Computed values

Q: What does PET-OMat-S (machine-learned potential) give for ZrAgZn2 (Fm-3m) (remark: without LO-TO splitting)?
A: The highest Γ-point phonon frequency is 201 1/cm.

Q: What does SevenNet-l3i5 (machine-learned potential) give for rhombohedral Ag<sub>4</sub>MgSn<sub>2</sub>Sr (R-3m) (remark: without LO-TO splitting)?
A: The highest Γ-point phonon frequency is 237 1/cm.